DFT results

## hexagonal ScSb in P6₃/mmc
r2SCAN results
remark: doubtful
density of electronic states g(E) within roughly 0.4 eV on either side of the Fermi level: 0.175 states/eV per atom

## tetragonal Mg₆LaCu₂ in P4/mmm, Ca_Mg defect (site 2 of 3), 1 in 24
PBEsol results
density of electronic states g(E) within roughly 0.4 eV on either side of the Fermi level: 0.566 states/eV per atom

## tetragonal BaNb₄O₆ in P4/mmm
r2SCAN results
density of electronic states g(E) within roughly 0.4 eV on either side of the Fermi level: 0.233 states/eV per atom

## monoclinic TiNb₅ in C2/m
r2SCAN+SOC results
density of electronic states g(E) within roughly 0.4 eV on either side of the Fermi level: 1.410 states/eV per atom

## cubic HfCr₂ in Fd3̄m, V_Cr⁰ defect, 24-atom cell
revTPSS results
density of electronic states g(E) within roughly 0.4 eV on either side of the Fermi level: 0.984 states/eV per atom

## monoclinic CuAl₇ in Cm
HSE06 results
density of electronic states g(E) within roughly 0.4 eV on either side of the Fermi level: 0.300 states/eV per atom

## hexagonal WS₂O in P6/mmm
vdW-DF2 results
density of electronic states g(E) within roughly 0.4 eV on either side of the Fermi level: 0.380 states/eV per atom

## trigonal Ni₃Au₃InSn₅ in P3m1
r2SCAN results
density of electronic states g(E) within roughly 0.4 eV on either side of the Fermi level: 0.423 states/eV per atom

## tetragonal CaSi₃ in I4/mmm, Al_Si defect (site 2 of 2), 1 in 48
r2SCAN results
density of electronic states g(E) within roughly 0.4 eV on either side of the Fermi level: 0.321 states/eV per atom

## hexagonal La₃Sc₂Ge₃ in P6₃/mcm
PBEsol results
density of electronic states g(E) within roughly 0.4 eV on either side of the Fermi level: 1.063 states/eV per atom

## orthorhombic W₂Ir₅Pt in Amm2, V_Pt⁰ defect, 32-atom cell
HSE06 results
density of electronic states g(E) within roughly 0.4 eV on either side of the Fermi level: 0.441 states/eV per atom

## trigonal ZrOsAs in P31m, Cᵢ⁰ defect, 27-atom cell
r2SCAN+SOC results
density of electronic states g(E) within roughly 0.4 eV on either side of the Fermi level: 0.357 states/eV per atom

## trigonal Mg₃Y₃RhPd₂ in P31m, Mgᵢ⁰ defect, 27-atom cell
r2SCAN+rVV10 results
density of electronic states g(E) within roughly 0.4 eV on either side of the Fermi level: 0.636 states/eV per atom

## triclinic Sn₃SbBi₃ in P1̄
r2SCAN results
density of electronic states g(E) within roughly 0.4 eV on either side of the Fermi level: 0.514 states/eV per atom

## monoclinic Y₃Pt₂Zn₉ in C2/m, V_Y⁰ defect (next to 2 Pt and 14 Zn), 28-atom cell
PBEsol results
remark: doubtful: it relaxed to a cell whose proportions differ from the given one's by over 8%
density of electronic states g(E) within roughly 0.4 eV on either side of the Fermi level: 0.470 states/eV per atom

## tetragonal Pd₉CuBi₂ in P4/mmm, Pb_Bi defect, 1 in 4
r2SCAN results
density of electronic states g(E) within roughly 0.4 eV on either side of the Fermi level: 0.686 states/eV per atom

## SrCaGe2N2 in P21/m
N12 results
density of electronic states g(E) within roughly 0.4 eV on either side of the Fermi level: 0.186 states/eV per atom

## rhombohedral Sb₁₀Se₃ in R3̄m, P_Se defect (6-fold site), 1 in 12
HSE06+D3(BJ) results
density of electronic states g(E) within roughly 0.4 eV on either side of the Fermi level: 0.105 states/eV per atom

## hexagonal Ti₆CuAl₂ in P6̄2m
BEEF-vdW results
density of electronic states g(E) within roughly 0.4 eV on either side of the Fermi level: 1.166 states/eV per atom

## Mg2Sc3Ni3 in P63/mcm, neutral Sc-on-Mg antisite, 32-atom cell
PBEsol results
density of electronic states g(E) within roughly 0.4 eV on either side of the Fermi level: 0.826 states/eV per atom

## Ta2NbSi3C6 in P3m1, N substituting for C (site 6 of 6), 1 in 24
rev-vdW-DF2 results
density of electronic states g(E) within roughly 0.4 eV on either side of the Fermi level: 0.175 states/eV per atom

## triclinic Hf₃Ni₇ in P1̄, Ti_Hf defect (12-fold site), 16.7% Ti
AM05 results
density of electronic states g(E) within roughly 0.4 eV on either side of the Fermi level: 0.714 states/eV per atom

## orthorhombic KAg₃Cl₅F in Amm2
HLE17 results
density of electronic states g(E) within roughly 0.4 eV on either side of the Fermi level: 0.439 states/eV per atom

## hexagonal NbW₃S₆Se₂ in P6̄m2, Wᵢ⁰ defect, 36-atom cell
rev-vdW-DF2 results
density of electronic states g(E) within roughly 0.4 eV on either side of the Fermi level: 0.218 states/eV per atom